Computed values

Crystal	Symmetry	Method	Remark	Formation energy from the elements [eV per atom]
trigonal HfSTe	P3m1	HSE06+D3(BJ)	-	-1.41
tetragonal ordered ScTe₀.₅Se₁.₅	P4̄m2	HSE	doubtful: it includes the strain energy of another functional's geometry	-1.28